Calculated properties

| crystal | case | method | remark | result |
|---|---|---|---|---|
| bare Al(111) | Ni atom (in C3NiO3; bonded to 3 C, and to 3 Al of the surface) of the adsorbed product of the step Ni(CO)4 → Ni(CO)3* + CO*, coverage 0.91 per nm² | PBEsol ΔSCF on r2SCAN+rVV10 geometries | not checked against measurements; the product may have lower forms; less sure for a transition metal in a compound | core-level Ni 2p3/2 binding-energy shift (relative to Ni bonded to 4 C in gaseous Ni(CO)4, after adding the adsorbate-free surface's work function) -2.80 eV |
| clean NiSi(010) (Pnma setting, b the shortest axis) | surface Ni atom (bonded to 4 Si, and to Hf of the adsorbate; 0.1 Å below the adsorbate-free surface's top heavy atom) beside intact adsorbed Hf(NMe2)4, adsorbed at a surface density of 0.44 × 10¹⁴ per cm² | r2SCAN ΔSCF on r2SCAN+rVV10 geometries | its lab check passed, but had no case like this; the thin slab distorts; the surface is metastable, as it has a lower form; partly dissociated, with a bond stretched by over 18% | core-level Ni 2p3/2 binding-energy shift (relative to the substrate's own line) -0.66 eV; initial-state part of the Ni 2p3/2 shift (relative to the substrate's own line) -0.78 eV; final-state (screening) part of the Ni 2p3/2 shift (relative to the substrate's own line) 0.12 eV |
| adsorbate-free Ni (111) facet | surface Ni atom (bonded to H and 9 Ni, and to N of the adsorbate; 0.2 Å above the adsorbate-free surface's top heavy atom) beside the adsorbed product of the step NH3 → NH2* + H* (NH3 dissociates at a bond to H), adsorbed at a surface density of 1.20 × 10¹⁴ per cm² | RPBE ΔSCF on r2SCAN+rVV10 geometries | the product may have lower forms; about the mean of a spin-split line | core-level Ni 2p3/2 binding-energy shift (relative to the substrate's own line) 0.14 eV |